Computed values

| Formula | System | Functional | Remark | Result |
|---|---|---|---|---|
| interstitial F in amorphous In-Ga-Zn oxide (In:Ga:Zn = 2:3:1) | charge -1, as a fluoride ion, with F bonded to Ga at 1.90 Å, In at 2.32 Å, In at 2.39 Å | r²SCAN | a learned potential made the glass | highest harmonic wavenumber of the defect with the host atoms frozen 442 cm⁻¹; net charge on that F (Bader partitioning) -0.80 e |
| fluorine substituting for oxygen in amorphous indium gallium oxide with In:Ga = 3:1 | net charge +1, threefold-coordinated fluoride, F–In distances 2.25, 2.33, 2.56 Å | r²SCAN | a learned potential made the glass | highest harmonic wavenumber of the defect with the host atoms frozen 294 cm⁻¹; net charge on that F (Bader partitioning) -0.82 e |
| substitutional F at the O site in a-InGaZnO with In:Ga:Zn = 1:1:4 | charge -1, as a fluoride ion, with two electrons trapped near it, with F bonded to Zn at 1.95 Å, Zn at 2.00 Å | r²SCAN | a learned potential made the glass | highest harmonic wavenumber of the defect with the host atoms frozen 399 cm⁻¹; net charge on that F (Bader partitioning) -0.79 e |
| substitutional N at the O site in a-InGaZnO with In:Ga:Zn = 10:1:1 | charge state -1, nitride ion, bond lengths N–Zn 1.96 Å and N–In 2.10, 2.12 and 2.23 Å | r²SCAN | a learned potential made the glass | highest harmonic wavenumber of the defect with the host atoms frozen 610 cm⁻¹; net charge on that N (Bader partitioning) -1.49 e |
| interstitial Cl in amorphous In-Ga-Zn oxide (In:Ga:Zn = 1:3:6) | charge -1, as a chloride ion, with Cl bonded to Zn at 2.36 Å, Zn at 2.51 Å | r²SCAN | a learned potential made the glass | highest harmonic wavenumber of the defect with the host atoms frozen 225 cm⁻¹; net charge on that Cl (Bader partitioning) -0.69 e |
| nitrogen substituting for oxygen in amorphous gallium zinc oxide with Ga:Zn = 2:1 | charge -1, as a nitride ion, with N bonded to Ga at 1.90 Å, Ga at 1.93 Å, Ga at 1.96 Å, Ga at 1.99 Å | r²SCAN | a learned potential made the glass | highest harmonic wavenumber of the defect with the host atoms frozen 664 cm⁻¹; net charge on that N (Bader partitioning) -1.66 e |
| substitutional nitrogen impurity (N_O) in low-density (4.75 g cm⁻³) amorphous InGaZnO4 | charge -1, as a nitride ion, with N bonded to Ga at 1.84 Å, Zn at 1.85 Å, Ga at 1.86 Å | r²SCAN | a learned potential made the glass; in a larger cell the conduction band may take its electrons | highest harmonic wavenumber of the defect with the host atoms frozen 751 cm⁻¹; net charge on that N (Bader partitioning) -1.61 e |
| F_i defect in amorphous In-Ga oxide, cation ratio In:Ga = 1:1 | -1 charge state, F as fluoride coordinated to two Ga atoms at 1.99 and 2.07 Å | r²SCAN | a learned potential made the glass | highest harmonic wavenumber of the defect with the host atoms frozen 374 cm⁻¹; net charge on that F (Bader partitioning) -0.81 e |
| F_i defect in amorphous In-Ga oxide, cation ratio In:Ga = 1:2 | -1 charge state, F as fluoride coordinated to two Ga atoms at 1.87 and 2.00 Å | r²SCAN | a learned potential made the glass | highest harmonic wavenumber of the defect with the host atoms frozen 485 cm⁻¹; net charge on that F (Bader partitioning) -0.80 e |
| interstitial fluorine in amorphous indium gallium zinc oxide (In:Ga:Zn = 3:1:2) | Q = -1, fluoride ion, CN = 3, r(Zn–F) = 1.96 Å, r(In–F) = 2.20/2.54 Å | r²SCAN | a learned potential made the glass | highest harmonic wavenumber of the defect with the host atoms frozen 401 cm⁻¹; net charge on that F (Bader partitioning) -0.81 e |
| interstitial fluorine in amorphous indium gallium zinc oxide (In:Ga:Zn = 2:1:1) | -1 charge state, F as fluoride coordinated to two In atoms at 2.11 and 2.30 Å | r²SCAN | a learned potential made the glass | highest harmonic wavenumber of the defect with the host atoms frozen 379 cm⁻¹; net charge on that F (Bader partitioning) -0.80 e |
| one extra H2O molecule (intact or dissociated into two OH groups) in amorphous In-Ga-Zn-O (In:Ga:Zn = 4:2:3) | charge 0, as two hydroxyls, with O bonded to Zn at 1.93 Å, Ga at 1.96 Å, and O bonded to Ga at 1.92 Å, Zn at 1.97 Å, In at 2.44 Å | r²SCAN | a learned potential made the glass | highest harmonic wavenumber of the defect with the host atoms frozen 3524 cm⁻¹; Bader charge averaged over those O atoms -1.30 e |